Calculated properties

At the r²SCAN + T-matrix and Boltzmann transport level, Si on Al's site in AlSb (space group F-43m) (charge -1, Si relaxed off the site, like an interstitial beside a vacancy, no free-carrier scattering, 1e20 defects/cm³) (remark: this method missed its lab check on dopants that give free carriers) shows a lattice thermal conductivity at 300 K (with only the defect's mass change) of 62.7 W/(m K).

At the PBEsol (partly with r²SCAN force constants) + T-matrix and Boltzmann transport level, Cl on C's site in 3C-SiC (space group F-43m) (charge +2, 1 unpaired electron, no free-carrier scattering) (remark: the same calculation in r2SCAN missed its lab check on dopants that give free carriers; the defect's scattering is probably a little low; leaves out scattering by the defect's spin or reorientation; may not be converged in the phonon mesh; from a small supercell, whose images affect the defect strongly) shows a lattice thermal conductivity at 300 K (1e17 defects/cm³) of 481 W/(m K), a lattice thermal conductivity at 300 K (1e18 defects/cm³) of 468 W/(m K), a lattice thermal conductivity at 300 K (1e19 defects/cm³) of 388 W/(m K), a lattice thermal conductivity at 300 K (1e20 defects/cm³) of 226 W/(m K) and a lattice thermal conductivity at 300 K (1e21 defects/cm³) of 105 W/(m K).

At the r²SCAN + T-matrix and Boltzmann transport level, argon at an interstitial site in carbon (space group #227) (neutral, 1e20 defects/cm³) (remark: this method missed its lab check) shows a lattice thermal conductivity at 300 K (with only the defect's force-constant change, as if it had no mass) of 892 W/(m K).

At the r²SCAN + T-matrix and Boltzmann transport level, iron replacing aluminum in aluminum nitride (charge +2, 3 unpaired electrons, no free-carrier scattering, averaged over directions) (remark: this method missed its lab check on dopants that give free carriers; the defect's scattering is probably a little low; leaves out scattering by the defect's spin or reorientation; rough, as its electronic state depends on the k-points; the force constants are rough) shows a lattice thermal conductivity at 300 K (1e17 defects/cm³) of 343 W/(m K), a lattice thermal conductivity at 300 K (1e18 defects/cm³) of 333 W/(m K), a lattice thermal conductivity at 300 K (1e19 defects/cm³) of 267 W/(m K), a lattice thermal conductivity at 300 K (1e20 defects/cm³) of 121 W/(m K) and a lattice thermal conductivity at 300 K (1e21 defects/cm³) of 35.4 W/(m K).

According to r²SCAN + T-matrix and Boltzmann transport, aluminum at an interstitial site in magnesium oxide (charge +1, no free-carrier scattering, 1e20 defects/cm³) (remark: this method missed its lab check on dopants that give free carriers; the defect's scattering is probably a little low) has a lattice thermal conductivity at 300 K (free paths limited by boundaries to 20 nm) of 12.8 W/(m K), a lattice thermal conductivity at 300 K (free paths limited by boundaries to 100 nm) of 17.8 W/(m K) and a lattice thermal conductivity at 300 K (free paths limited by boundaries to 1000 nm) of 23.1 W/(m K).

According to PBEsol (partly with r²SCAN force constants) + T-matrix and Boltzmann transport, Mn on Zn's site in ZnInGaO4 (space group R3m) (ordered model, charge +3, 2 unpaired electrons, no free-carrier scattering, 1e20 defects/cm³, averaged over directions) (remark: the same calculation in r2SCAN missed its lab check on dopants that give free carriers; the defect's scattering is probably a little low; leaves out scattering by the defect's spin or reorientation; the real, disordered material conducts heat much less well) has a lattice thermal conductivity at 300 K (with only the defect's force-constant change) of 15.9 W/(m K).

According to r²SCAN + T-matrix and Boltzmann transport, S on N's site in β-Si3N4 (space group P63/m) (2c (on the threefold axis) N site, charge -1, no free-carrier scattering, 1e20 defects/cm³, averaged over directions) (remark: this method missed its lab check on dopants that give free carriers; the defect's scattering is probably a little low; this method makes the pure crystal's conductivity far too high) has a lattice thermal conductivity at 300 K (free paths limited by boundaries to 20 nm) of 17.1 W/(m K), a lattice thermal conductivity at 300 K (free paths limited by boundaries to 100 nm) of 33.4 W/(m K) and a lattice thermal conductivity at 300 K (free paths limited by boundaries to 1000 nm) of 63.9 W/(m K).

At the r²SCAN + T-matrix and Boltzmann transport level, boron replacing nitrogen in gallium nitride (charge -1, 1 unpaired electron, no free-carrier scattering, 1e20 defects/cm³, averaged over directions) (remark: this method missed its lab check on dopants that give free carriers; leaves out scattering by the defect's spin or reorientation; the change in the bonds probably reaches beyond the atoms calculated) shows a lattice thermal conductivity at 300 K (with only the defect's mass change) of 240 W/(m K).

At the HSE06 (partly with r²SCAN force constants) + T-matrix and Boltzmann transport level, hafnium replacing boron in zinc blende boron arsenide (charge -1, Hf relaxed off the site, like an interstitial beside a vacancy, no free-carrier scattering) (remark: the same calculation in r2SCAN missed its lab check on dopants that give free carriers; may not be converged in the phonon mesh; rough, as its electronic state depends on the k-points; rough, as a distortion around the defect is nearly unstable) shows a lattice thermal conductivity at 300 K (1e17 defects/cm³) of 1510 W/(m K), a lattice thermal conductivity at 300 K (1e18 defects/cm³) of 930 W/(m K), a lattice thermal conductivity at 300 K (1e19 defects/cm³) of 241 W/(m K) and a lattice thermal conductivity at 300 K (1e20 defects/cm³) of 51.6 W/(m K).

At the PBEsol (partly with r²SCAN force constants) + T-matrix and Boltzmann transport level, sulfur replacing oxygen in β-gallium(III) oxide (space group #12) (threefold (two octahedral Ga neighbors) O site, charge +2, S relaxed off the site, no free-carrier scattering, 1e20 defects/cm³, averaged over directions) (remark: the same calculation in r2SCAN missed its lab check on dopants that give free carriers; the defect's scattering is probably a little low) shows a lattice thermal conductivity at 300 K (with only the defect's force-constant change) of 13.5 W/(m K).

At the r²SCAN + T-matrix and Boltzmann transport level, strontium replacing silicon in zinc blende GeSi (space group #216) (ordered model, neutral, Sr relaxed off the site, like an interstitial beside a vacancy, 1e20 defects/cm³) (remark: this method missed its lab check; rough, as its electronic state depends on the k-points; the real, disordered material conducts heat much less well; rough, as an atom is too loosely held to be harmonic; sensitive to a small gap between the defect's levels) shows a lattice thermal conductivity at 300 K (with only the defect's mass change) of 75.9 W/(m K) and a lattice thermal conductivity at 300 K (with only the defect's force-constant change) of 29.1 W/(m K).

At the PBEsol (partly with r²SCAN force constants) + T-matrix and Boltzmann transport level, lanthanum replacing indium in cubic indium(III) oxide (C2-symmetric In site, charge +2, no free-carrier scattering) (remark: the same calculation in r2SCAN missed its lab check on dopants that give free carriers; the defect's scattering is probably a little low; rough, as it's largely extrapolated to long waves; rough, as an atom is too loosely held to be harmonic) shows a lattice thermal conductivity at 300 K (1e21 defects/cm³) of 3.47 W/(m K).

According to HSE06 (partly with r²SCAN force constants) + T-matrix and Boltzmann transport, silicon replacing zirconium in monoclinic zirconium dioxide (neutral, Si relaxed off the site, 1e20 defects/cm³, axes a < b < c) (remark: the same calculation in r2SCAN missed its lab check; the host's anharmonic force constants fit less well than usual) has a lattice thermal conductivity at 300 K (along a) of 8.56 W/(m K), a lattice thermal conductivity at 300 K (along b) of 9.20 W/(m K) and a lattice thermal conductivity at 300 K (perpendicular to a and b) of 7.59 W/(m K).